Computed values

compound  space group  theory  bulk modulus K [GPa]
ZnCd5S5Se  P2  Stillinger-Weber (force field)  62
HgZnCdSSe2  No. 1  HSE06  57